Computed values

TiHf₃N₂ [Amm2]; DFT (PBEsol); volume per atom 14.4 A^3/atom
Ir₂SbAsS₂ [P2₁], substitutional Te on the Sb site (Te_Sb), site fraction 1/4; PET-OMat-S (machine-learned potential); ΔE_sub 0.50 eV
GeSiP₂ [Cm]; DFT (PBEsol) (remark: without LO-TO splitting); highest-frequency Γ mode without LO–TO splitting 410 cm-1
NiCoSi₄ [R3̄m], neutral Si monovacancy (V_Si) (4-fold site), 24-atom host supercell, chemical potentials taken from the elemental phases; PET-OMat-S (machine-learned potential); defect formation enthalpy ΔH_f 1.79 eV